DFT results

Q: What does r2SCAN give for a Ga atom (bonded to 4 O; 3.09 Å from the defect) at an O vacancy holding one H (charge -1; as H on metal; the missing O was bonded to 3 Ga; nearest metals Ga at 1.7 Å, Ga at 1.8 Å, Ga at 2.2 Å, Zn at 2.9 Å and Ga at 3.1 Å) in amorphous Ga-Zn mixed oxide with a molar Ga-to-Zn ratio of 2:1 (remark: such values missed their lab check; a learned potential made the glass; metals trap two of the electrons)?
A: The quadrupole coupling C_Q of ⁷¹Ga is -8.4 MHz and the field-gradient asymmetry η is 0.17.

Task: estimate the r2SCAN result for a Ga atom (bonded to 5 O; 2.63 Å from the defect) at an O vacancy holding one H (charge -1; as H on metal; the missing O was bonded to 1 In and 2 Ga; nearest metals Ga at 1.6 Å, In at 1.7 Å, Ga at 2.2 Å, Ga at 3.3 Å and In at 3.4 Å) in amorphous In-Ga mixed oxide with a molar In-to-Ga ratio of 1:5 (remark: such values missed their lab check; a learned potential made the glass; metals trap two of the electrons, and in HSE06 such forms are almost never as stable as charge +1; includes a lasting rearrangement of the glass).
Answer: quadrupole coupling C_Q of ⁷¹Ga 15.7 MHz and field-gradient asymmetry η 0.41

Q: What does LAK on r2SCAN geometries give for a Ga atom (bonded to 5 O; 3.33 Å from the defect) at an O vacancy (charge +2; the missing O was bonded to 2 In and 1 Ga; nearest metals In at 2.1 Å, Ga at 2.2 Å, In at 2.5 Å, In at 2.9 Å and In at 3.1 Å) in amorphous In-Ga oxide (In:Ga = 1:2) (remark: such values missed their lab check; a learned potential made the glass; includes a lasting rearrangement of the glass)?
A: The quadrupole coupling C_Q of ⁷¹Ga is 22.5 MHz.

Q: What does LAK on r2SCAN geometries give for a Ga atom (bonded to 6 O at 1.84 to 2.18 Å) in amorphous Ga2O3 (defect-free, quenched sample 7) (remark: such values missed their lab check; a learned potential made the glass)?
A: The quadrupole coupling C_Q of ⁷¹Ga is -22.9 MHz.

Task: estimate the HSE06 on r2SCAN geometries result for a Ga atom (bonded to 4 O; to 5 O without the defect; 2.38 Å from the defect) at an O vacancy (charge +2; the missing O was bonded to 2 Ga and 1 Zn; nearest metals Ga at 1.6 Å, Ga at 2.4 Å, Zn at 2.7 Å, Ga at 3.0 Å and Ga at 3.5 Å) in amorphous phase of In-Ga-Zn-O with 1:4:1 cation stoichiometry (remark: such values missed their lab check; a learned potential made the glass; includes a lasting rearrangement of the glass).
Answer: quadrupole coupling C_Q of ⁷¹Ga -11.8 MHz

Task: estimate the r2SCAN result for a Ga atom (bonded to 4 O; 2.88 Å from the defect) at interstitial H (charge +1; as a hydroxyl; nearest metals Zn at 2.3 Å, Zn at 2.4 Å, Ga at 2.5 Å, Zn at 2.6 Å and Ga at 2.7 Å) in amorphous In-Ga-Zn oxide (In:Ga:Zn = 1:3:6) (remark: such values missed their lab check; a learned potential made the glass).
Answer: quadrupole coupling C_Q of ⁷¹Ga 11.1 MHz and field-gradient asymmetry η 0.57

Task: estimate the HSE06 on r2SCAN geometries result for a Ga atom (bonded to 4 O; 2.94 Å from the defect) at an O vacancy holding two H (charge +2; as one H on metal and a hydroxyl; the missing O was bonded to 2 Ga and 1 Zn; nearest metals Ga at 1.7 Å, Zn at 2.1 Å, Ga at 2.9 Å, Ga at 3.1 Å and Zn at 3.3 Å) in amorphous phase of In-Ga-Zn-O with 1:2:1 cation stoichiometry (remark: such values missed their lab check; a learned potential made the glass; includes a lasting rearrangement of the glass).
Answer: quadrupole coupling C_Q of ⁷¹Ga -17.2 MHz

Q: What does LAK on r2SCAN geometries give for a Ga atom (bonded to 5 O; 2.50 Å from the defect) at interstitial H (charge +1; as a hydroxyl; nearest metals Ga at 2.4 Å, Ga at 2.5 Å, Ga at 2.5 Å, Zn at 2.6 Å and In at 3.1 Å) in amorphous phase of In-Ga-Zn-O with 1:3:2 cation stoichiometry (remark: such values missed their lab check; a learned potential made the glass)?
A: The quadrupole coupling C_Q of ⁷¹Ga is 26.0 MHz.

Task: estimate the LAK on r2SCAN geometries result for a Ga atom (with a share of the trapped electrons; neighbours O at 1.87, 1.88 and 1.92 Å; nearest metal Zn at 2.39 Å; 3.56 Å from the defect) at an O vacancy holding one H (charge -1; as H on metal; the missing O was bonded to 1 In and 3 Zn; nearest metals Zn at 2.0 Å, Zn at 2.2 Å, In at 2.2 Å, Zn at 2.4 Å and Zn at 3.2 Å) in amorphous phase of In-Ga-Zn-O with 2:1:3 cation stoichiometry (remark: such values missed their lab check; a learned potential made the glass; it may ionize in a larger cell; metals trap two of the electrons, and in HSE06 such forms are almost never as stable as charge +1).
Answer: quadrupole coupling C_Q of ⁷¹Ga -17.5 MHz and field-gradient asymmetry η 0.29

Task: estimate the LAK on r2SCAN geometries result for a Ga atom (with a share of the trapped electrons; neighbours O at 1.88, 2.06, 2.07 and 2.12 Å; nearest metal Zn at 2.47 Å; 1.58 Å from the defect) at an O vacancy (charge 0; the missing O was bonded to 1 Ga and 2 Zn; nearest metals Zn at 1.3 Å, Ga at 1.6 Å, Zn at 2.2 Å, Zn at 3.4 Å and Ga at 3.4 Å) in amorphous Ga-Zn oxide (Ga:Zn = 1:2) (remark: such values missed their lab check; a learned potential made the glass).
Answer: quadrupole coupling C_Q of ⁷¹Ga -23.1 MHz and field-gradient asymmetry η 0.55

Task: estimate the LAK on r2SCAN geometries result for a Ga atom (bonded to 5 O; to 6 O without the defect; 3.48 Å from the defect) at an O vacancy (charge +2; the missing O was bonded to 3 Ga; nearest metals Ga at 2.0 Å, Ga at 2.1 Å, Ga at 2.7 Å, Ga at 2.7 Å and Zn at 3.2 Å) in amorphous Ga-Zn mixed oxide with a molar Ga-to-Zn ratio of 5:1 (remark: such values missed their lab check; a learned potential made the glass; the sign means little, as η is near 1).
Answer: quadrupole coupling C_Q of ⁷¹Ga 18.2 MHz

Q: What does HSE06 on r2SCAN geometries give for a Ga atom (bonded to 4 O; 3.90 Å from the defect) at an O vacancy holding one H (charge +1; as H on metal; the missing O was bonded to 1 Ga and 2 Zn; nearest metals Zn at 1.7 Å, Zn at 2.0 Å, Ga at 2.9 Å, Ga at 3.0 Å and Ga at 3.4 Å) in amorphous Ga-Zn mixed oxide with a molar Ga-to-Zn ratio of 1:1 (remark: such values missed their lab check; a learned potential made the glass)?
A: The quadrupole coupling C_Q of ⁷¹Ga is 16.2 MHz.

Q: What does LAK on r2SCAN geometries give for a Ga atom (bonded to 5 O at 1.94 to 2.03 Å) in amorphous In-Ga mixed oxide with a molar In-to-Ga ratio of 1:1 (defect-free, quenched sample 8) (remark: such values missed their lab check; a learned potential made the glass)?
A: The quadrupole coupling C_Q of ⁷¹Ga is 20.2 MHz.

Q: What does LAK on r2SCAN geometries give for a Ga atom (bonded to 4 O at 1.80 to 2.00 Å) in amorphous InGaZnO$_4$ quenched at 3 K/ps (defect-free, quenched sample 6) (remark: such values missed their lab check; a learned potential made the glass)?
A: The quadrupole coupling C_Q of ⁷¹Ga is 24.4 MHz.

Q: What does HSE06 on r2SCAN geometries give for a Ga atom (bonded to 4 O; to 5 O without the defect; 2.95 Å from the defect) at an O vacancy with one H 4.2 Å away (charge -1; as H on metal; the missing O was bonded to 1 In and 2 Ga; the metals nearest to the vacant site are Zn at 1.7 Å, In at 1.8 Å, In at 2.3 Å, In at 2.4 Å and Ga at 3.5 Å) in amorphous In-Ga-Zn oxide (In:Ga:Zn = 4:1:1) (remark: such values missed their lab check; a learned potential made the glass; metals trap two of the electrons, and in HSE06 such forms are almost never as stable as charge +1)?
A: The quadrupole coupling C_Q of ⁷¹Ga is 23.3 MHz.

Task: estimate the LAK on r2SCAN geometries result for a Ga atom (bonded to 4 O; 3.34 Å from the defect) at interstitial H (charge +1; as a hydroxyl; nearest metals Ga at 2.5 Å, Ga at 2.6 Å, Ga at 2.6 Å, Zn at 2.7 Å and In at 2.8 Å) in amorphous phase of In-Ga-Zn-O with 2:3:1 cation stoichiometry (remark: such values missed their lab check; a learned potential made the glass; the sign means little, as η is near 1).
Answer: quadrupole coupling C_Q of ⁷¹Ga -14.3 MHz

Task: estimate the LAK on r2SCAN geometries result for a Ga atom (bonded to 5 O; 3.67 Å from the defect) at an O vacancy with one H 3.6 Å away (charge -1; as H on metal; the missing O was bonded to 3 In; the metals nearest to the vacant site are Ga at 1.7 Å, In at 1.7 Å, In at 2.3 Å, In at 3.1 Å and In at 3.1 Å) in amorphous In-Ga-Zn oxide (In:Ga:Zn = 3:1:1) (remark: such values missed their lab check; a learned potential made the glass; it may ionize in a larger cell; metals trap two of the electrons, and in HSE06 such forms are almost never as stable as charge +1; the sign means little, as η is near 1).
Answer: quadrupole coupling C_Q of ⁷¹Ga 6.7 MHz

Q: What does r2SCAN give for a Ga atom (bonded to 4 O; 2.76 Å from the defect) at an O vacancy (charge +2; the missing O was bonded to 2 In, 1 Ga and 1 Zn; nearest metals In at 2.3 Å, Zn at 2.5 Å, Ga at 2.8 Å, In at 2.8 Å and Ga at 3.0 Å) in amorphous In-Ga-Zn oxide (In:Ga:Zn = 1:1:2) (remark: such values missed their lab check; a learned potential made the glass)?
A: The quadrupole coupling C_Q of ⁷¹Ga is 17.7 MHz and the field-gradient asymmetry η is 0.87.

Task: estimate the LAK on r2SCAN geometries result for a Ga atom (bonded to 5 O; 3.33 Å from the defect) at an O vacancy holding one H (charge +1; as H on metal; the missing O was bonded to 3 In; nearest metals In at 2.2 Å, In at 2.5 Å, In at 2.6 Å, In at 2.8 Å and Ga at 3.0 Å) in amorphous In-Ga mixed oxide with a molar In-to-Ga ratio of 3:1 (remark: such values missed their lab check; a learned potential made the glass).
Answer: quadrupole coupling C_Q of ⁷¹Ga 22.4 MHz

Q: What does r2SCAN give for a Ga atom (bonded to 4 O; 3.29 Å from the defect) at an O vacancy with one H 2.2 Å away (charge -1; as H on metal; the missing O was bonded to 2 In and 2 Ga; the metals nearest to the vacant site are In at 1.5 Å, Zn at 1.7 Å, In at 2.3 Å, Ga at 2.8 Å and Ga at 3.7 Å) in amorphous In-Ga-Zn oxide (In:Ga:Zn = 4:2:3) (remark: such values missed their lab check; a learned potential made the glass; metals trap two of the electrons, and in HSE06 such forms are almost never as stable as charge +1)?
A: The quadrupole coupling C_Q of ⁷¹Ga is -5.7 MHz and the field-gradient asymmetry η is 0.70.

Task: estimate the LAK on r2SCAN geometries result for a Ga atom (bonded to 5 O; 2.81 Å from the defect) at an O vacancy holding two H (charge 0; as two H on metals; the missing O was bonded to 2 In and 2 Ga; nearest metals In at 1.9 Å, Ga at 2.1 Å, In at 2.1 Å, Ga at 2.9 Å and Ga at 3.4 Å) in amorphous In-Ga mixed oxide with a molar In-to-Ga ratio of 2:1 (remark: such values missed their lab check; a learned potential made the glass; includes a lasting rearrangement of the glass).
Answer: quadrupole coupling C_Q of ⁷¹Ga -20.9 MHz